compound, space group, system, functional, remark, result
orthorhombic Co2PtW, No. 63, -, MACE-MPA-0 (machine-learned potential), -, Hill-averaged shear modulus GH 141.7 GPa; E_VRH 365.1 GPa; Γ-point frequency of the computational cell's topmost phonon branch 248.8 cm-1; energy relative to the composition-weighted average of WCo3 and WPt3 in their P63/mmc forms -42.13 meV atom⁻¹; νH 0.289; polycrystalline longitudinal elastic wave velocity vl 5.484 km/s
rhombohedral AsGa2In2N3, No. 160, "(11-20) face, 7.1 Å film", rev-vdW-DF2, -, calculated electronic band gap 0.34 eV
InGa6As4Sb3, P1, "neutral Sb-on-Ga antisite (site 2 of 6), 28-atom cell", DFT (LDA), doubtful, total spin moment per cell 0.192 μB; largest atomic spin magnetic moment 0.055 μB
cubic Cs2F6KRh, No. 225, "neutral vacant cesium site, 40-atom cell, from the pure elements", DFT-PBEsol, -, formation enthalpy 3.78 eV
tetragonal BiLa2N, No. 129, "(100) face, 9.5 Å film", DFT-HSE06, -, calculated lowest direct bandgap 0.888 eV
trigonal Pb2SeSnTe2, No. 156, "(11-20) face, 4.4 Å film", MS0, doubtful: it includes the strain energy of another functional's geometry, γ_surf 0.20 J/m^2
TiCu8, I4/mmm, "(110) surface, 10.9 Å film", OFR2, -, density of states within about 0.2 eV of the Fermi energy 0.731 states/eV per atom
Sr4Ag, I4/m, "(101) surface, 11.2 Å film", PET-OMat-S (machine-learned potential), -, γ_surf 0.38 J/m^2